DFT results

## baddeleyite-type hafnia, F_{O}–Al_{Hf} complex, charge 0, on the O site with 3 Hf at 2.04 to 2.14 Å
r²SCAN results
remark: such values missed their lab check
initial-state chemical shift of the oxygen 1s binding energy for one atom 3.2 Å from the centre of the defect, referenced to the perfect lattice: 0.08 eV
initial-state chemical shift of the oxygen 1s binding energy for one atom 3.3 Å from the centre of the defect, referenced to the perfect lattice: -0.01 eV
initial-state chemical shift of the oxygen 1s binding energy for one atom 3.6 Å from the centre of the defect, referenced to the perfect lattice: -0.05 eV
O 1s core-electron binding energy shift ΔCEBE referenced to defect-free bulk (initial-state model, mean of 3 atoms at a distance of 3.7 Å from the defect centre): 0.06 eV
initial-state chemical shift of the oxygen 1s binding energy for one atom 5.1 Å from the centre of the defect, referenced to the perfect lattice: 0.15 eV
initial-state chemical shift of the oxygen 1s binding energy for one atom 5.3 Å from the centre of the defect, referenced to the perfect lattice: -0.17 eV

## quartz (silica) (P3₂21), Hf_{Si}–F_{O} complex, charge -1
r²SCAN results
remark: such values missed their lab check
initial-state chemical shift of the oxygen 1s binding energy for one atom 3.3 Å from the centre of the defect, referenced to the perfect lattice: -0.67 eV
O 1s core-electron binding energy shift ΔCEBE referenced to defect-free bulk (initial-state model, mean of 2 atoms at a distance of 3.4 Å from the defect centre): -0.82 eV
initial-state chemical shift of the silicon 2p binding energy for one atom 3.4 Å from the centre of the defect, referenced to the perfect lattice: -0.70 eV
initial-state O 1s ΔBE referenced to the defect-free host (1 atom, distance to defect center 3.5 Å, algebraic minimum over 2 nonequivalent sites at that distance): -1.34 eV
O 1s BE(defective) − BE(pristine), initial state only, single atom, higher-valued of 2 kinds of site at 3.5 Å from the defect centre: -1.19 eV
initial-state chemical shift of the oxygen 1s binding energy for one atom 3.6 Å from the centre of the defect, referenced to the perfect lattice: -0.85 eV